Computed values

Compound  Space group  Method  Theoretical density [g/cc]  Decomposition energy ΔEd (compound minus competing phases) [meV per atom]  Cohesive energy (E_coh) [eV/atom]  DOS at EF [per eV per atom]
potassium hafnium titanium nitride (KHf2TiN4)  R-3m, No. 166  r2SCAN  8.19  79  6.29  0.26
Cs2Ti6O6N3  P21/c, No. 14  r2SCAN  5.18  33  6.10  0.37